Computed values

Crystal, Space group, Theory, Remark, Result, experiment
InAl2N3, Cmc2_1, r²SCAN, -, lattice thermal conductivity along a at 300 K by the Boltzmann equation in r2SCAN 61.17 W/(m K); lattice thermal conductivity along b at 300 K by the Boltzmann equation in r2SCAN 65.39 W/(m K); lattice thermal conductivity along c at 300 K by the Boltzmann equation in r2SCAN 64.84 W/(m K); free path beyond which half of the heat is carried at 300 K by the Boltzmann equation in r2SCAN 785.1 nm; mean lattice thermal conductivity with one isotope of each element at 300 K by the Boltzmann equation in r2SCAN 64.00 W/(m K); share of the heat-carrying phonons' scattering that is by four-phonon collisions at 300 K by the Boltzmann equation in r2SCAN 3.0 %, -
IrSbSe4, C2/m, r²SCAN+rVV10, -, lattice thermal conductivity along a at 300 K by the Boltzmann equation in r2SCAN 6.45 W/(m K); lattice thermal conductivity along b at 300 K by the Boltzmann equation in r2SCAN 25.80 W/(m K); lattice thermal conductivity along c at 300 K by the Boltzmann equation in r2SCAN 23.51 W/(m K); free path beyond which half of the heat is carried at 300 K by the Boltzmann equation in r2SCAN 68.2 nm; mean lattice thermal conductivity with one isotope of each element at 300 K by the Boltzmann equation in r2SCAN 17.41 W/(m K); share of the heat-carrying phonons' scattering that is by four-phonon collisions at 300 K by the Boltzmann equation in r2SCAN 4.6 %, -
BaCaSi, Pnma, r²SCAN, -, lattice thermal conductivity along a at 300 K by the Boltzmann equation in r2SCAN 1.82 W/(m K); lattice thermal conductivity along b at 300 K by the Boltzmann equation in r2SCAN 2.28 W/(m K); lattice thermal conductivity along c at 300 K by the Boltzmann equation in r2SCAN 1.94 W/(m K); free path beyond which half of the heat is carried at 300 K by the Boltzmann equation in r2SCAN 43.2 nm; mean lattice thermal conductivity with one isotope of each element at 300 K by the Boltzmann equation in r2SCAN 2.03 W/(m K); share of the heat-carrying phonons' scattering that is by four-phonon collisions at 300 K by the Boltzmann equation in r2SCAN 8.8 %, -
MnTa2O6, P4_2/mnm, r²SCAN, without scattering by spins, lattice thermal conductivity along a at 300 K by the Boltzmann equation in r2SCAN 6.82 W/(m K); lattice thermal conductivity along b at 300 K by the Boltzmann equation in r2SCAN 6.82 W/(m K); lattice thermal conductivity along c at 300 K by the Boltzmann equation in r2SCAN 5.87 W/(m K); mean lattice thermal conductivity with one isotope of each element at 300 K by the Boltzmann equation in r2SCAN 6.51 W/(m K); lattice thermal conductivity in its best direction at 300 K by the Boltzmann equation in r2SCAN 6.82 W/(m K), -
CuMg30AlO32, P4/mmm, r²SCAN, -, lattice thermal conductivity along a at 300 K by the Boltzmann equation in r2SCAN 20.41 W/(m K); lattice thermal conductivity along b at 300 K by the Boltzmann equation in r2SCAN 20.41 W/(m K); lattice thermal conductivity along c at 300 K by the Boltzmann equation in r2SCAN 20.10 W/(m K); free path beyond which half of the heat is carried at 300 K by the Boltzmann equation in r2SCAN 98.4 nm; mean lattice thermal conductivity with one isotope of each element at 300 K by the Boltzmann equation in r2SCAN 21.00 W/(m K); share of the heat-carrying phonons' scattering that is by four-phonon collisions at 300 K by the Boltzmann equation in r2SCAN 6.7 %, -
Sc2SeO6, P212121, r²SCAN, -, lattice thermal conductivity along a at 300 K by the Boltzmann equation in r2SCAN 4.49 W/(m K); lattice thermal conductivity along b at 300 K by the Boltzmann equation in r2SCAN 3.57 W/(m K); lattice thermal conductivity along c at 300 K by the Boltzmann equation in r2SCAN 3.93 W/(m K); free path beyond which half of the heat is carried at 300 K by the Boltzmann equation in r2SCAN 24.0 nm; mean lattice thermal conductivity with one isotope of each element at 300 K by the Boltzmann equation in r2SCAN 4.01 W/(m K); share of the heat-carrying phonons' scattering that is by four-phonon collisions at 300 K by the Boltzmann equation in r2SCAN 4.0 %, -
chalcopyrite BeSiP2, -, r²SCAN, -, lattice thermal conductivity along a at 300 K by the Boltzmann equation in r2SCAN 124.00 W/(m K); lattice thermal conductivity along b at 300 K by the Boltzmann equation in r2SCAN 124.00 W/(m K); lattice thermal conductivity along c at 300 K by the Boltzmann equation in r2SCAN 131.02 W/(m K); free path beyond which half of the heat is carried at 300 K by the Boltzmann equation in r2SCAN 639.0 nm; mean lattice thermal conductivity with one isotope of each element at 300 K by the Boltzmann equation in r2SCAN 128.64 W/(m K); share of the heat-carrying phonons' scattering that is by four-phonon collisions in r2SCAN at 300 K 5.14 %, -
K4IrO4, C2/m, r²SCAN, without scattering by spins, lattice thermal conductivity along a at 300 K by the Boltzmann equation in r2SCAN 1.29 W/(m K); lattice thermal conductivity along b at 300 K by the Boltzmann equation in r2SCAN 1.85 W/(m K); lattice thermal conductivity along c at 300 K by the Boltzmann equation in r2SCAN 1.49 W/(m K); mean lattice thermal conductivity with one isotope of each element at 300 K by the Boltzmann equation in r2SCAN 1.60 W/(m K); lattice thermal conductivity in its best direction at 300 K by the Boltzmann equation in r2SCAN 1.85 W/(m K), -
ordered Mg0.5Hg0.25Zn0.25S, I-42m, r²SCAN, -, lattice thermal conductivity along a at 300 K by the Boltzmann equation in r2SCAN 4.29 W/(m K); lattice thermal conductivity along b at 300 K by the Boltzmann equation in r2SCAN 4.29 W/(m K); lattice thermal conductivity along c at 300 K by the Boltzmann equation in r2SCAN 2.88 W/(m K); free path beyond which half of the heat is carried at 300 K by the Boltzmann equation in r2SCAN 28.7 nm; mean lattice thermal conductivity with one isotope of each element at 300 K by the Boltzmann equation in r2SCAN 3.90 W/(m K); share of the heat-carrying phonons' scattering that is by four-phonon collisions at 300 K by the Boltzmann equation in r2SCAN 26.0 %, -
Ge2SiP3, C2/m, r²SCAN+D4, -, lattice thermal conductivity along a at 300 K by the Boltzmann equation in r2SCAN 8.43 W/(m K); lattice thermal conductivity along b at 300 K by the Boltzmann equation in r2SCAN 61.83 W/(m K); lattice thermal conductivity along c at 300 K by the Boltzmann equation in r2SCAN 12.37 W/(m K); share of the heat-carrying phonons' scattering that is by four-phonon collisions at 300 K by the Boltzmann equation in r2SCAN 6.0 %; free path beyond which half of the heat is carried at 300 K by the Boltzmann equation in r2SCAN 143.5 nm; mean lattice thermal conductivity with one isotope of each element at 300 K by the Boltzmann equation in r2SCAN 33.18 W/(m K), -
ordered MgTe0.75Se0.25, P-4m2, r²SCAN+rVV10, -, lattice thermal conductivity along a at 300 K by the Boltzmann equation in r2SCAN 10.79 W/(m K); lattice thermal conductivity along b at 300 K by the Boltzmann equation in r2SCAN 10.79 W/(m K); lattice thermal conductivity along c at 300 K by the Boltzmann equation in r2SCAN 8.70 W/(m K); free path beyond which half of the heat is carried at 300 K by the Boltzmann equation in r2SCAN 94.7 nm; mean lattice thermal conductivity with one isotope of each element at 300 K by the Boltzmann equation in r2SCAN 10.57 W/(m K); share of the heat-carrying phonons' scattering that is by four-phonon collisions at 300 K by the Boltzmann equation in r2SCAN 16.0 %, -
double perovskite Ba2CaTeO6, -, r²SCAN, -, lattice thermal conductivity along a at 300 K by the Boltzmann equation in r2SCAN 3.29 W/(m K); lattice thermal conductivity along b at 300 K by the Boltzmann equation in r2SCAN 3.29 W/(m K); lattice thermal conductivity along c at 300 K by the Boltzmann equation in r2SCAN 3.29 W/(m K); free path beyond which half of the heat is carried at 300 K by the Boltzmann equation in r2SCAN 8.8 nm; mean lattice thermal conductivity with one isotope of each element at 300 K by the Boltzmann equation in r2SCAN 3.31 W/(m K); share of the heat-carrying phonons' scattering that is by four-phonon collisions at 300 K by the Boltzmann equation in r2SCAN 28.2 %, -
Ga2GeSe, I-42d, r²SCAN, -, lattice thermal conductivity along a at 300 K by the Boltzmann equation in r2SCAN 9.96 W/(m K); lattice thermal conductivity along b at 300 K by the Boltzmann equation in r2SCAN 9.96 W/(m K); lattice thermal conductivity along c at 300 K by the Boltzmann equation in r2SCAN 9.67 W/(m K); free path beyond which half of the heat is carried at 300 K by the Boltzmann equation in r2SCAN 87.7 nm; mean lattice thermal conductivity with one isotope of each element at 300 K by the Boltzmann equation in r2SCAN 10.10 W/(m K); share of the heat-carrying phonons' scattering that is by four-phonon collisions at 300 K by the Boltzmann equation in r2SCAN 9.9 %, -
GaS2, P-1, r²SCAN+D4, -, lattice thermal conductivity along a at 300 K by the Boltzmann equation in r2SCAN 11.35 W/(m K); lattice thermal conductivity along b at 300 K by the Boltzmann equation in r2SCAN 1.47 W/(m K); lattice thermal conductivity along c at 300 K by the Boltzmann equation in r2SCAN 7.38 W/(m K); share of the heat-carrying phonons' scattering that is by four-phonon collisions at 300 K by the Boltzmann equation in r2SCAN 15.7 %; free path beyond which half of the heat is carried at 300 K by the Boltzmann equation in r2SCAN 28.9 nm; mean lattice thermal conductivity with one isotope of each element at 300 K by the Boltzmann equation in r2SCAN 6.74 W/(m K), -
rock-salt MnTe, Fm-3m, r²SCAN+rVV10, without scattering by spins, lattice thermal conductivity along a at 300 K by the Boltzmann equation in r2SCAN 3.20 W/(m K); lattice thermal conductivity along b at 300 K by the Boltzmann equation in r2SCAN 3.20 W/(m K); lattice thermal conductivity along c at 300 K by the Boltzmann equation in r2SCAN 3.20 W/(m K); mean lattice thermal conductivity with one isotope of each element at 300 K by the Boltzmann equation in r2SCAN 3.22 W/(m K); lattice thermal conductivity in its best direction at 300 K by the Boltzmann equation in r2SCAN 3.20 W/(m K), "MnTe (P63/mmc): thermal conductivity 0.013 W/(cm K) (298 K, stoichiometric)"
ZnAlAsS, R3m, r²SCAN+rVV10, -, lattice thermal conductivity along a at 300 K by the Boltzmann equation in r2SCAN 19.82 W/(m K); lattice thermal conductivity along b at 300 K by the Boltzmann equation in r2SCAN 19.82 W/(m K); lattice thermal conductivity along c at 300 K by the Boltzmann equation in r2SCAN 18.87 W/(m K); free path beyond which half of the heat is carried at 300 K by the Boltzmann equation in r2SCAN 196.7 nm; mean lattice thermal conductivity with one isotope of each element at 300 K by the Boltzmann equation in r2SCAN 20.14 W/(m K); share of the heat-carrying phonons' scattering that is by four-phonon collisions at 300 K by the Boltzmann equation in r2SCAN 13.0 %, -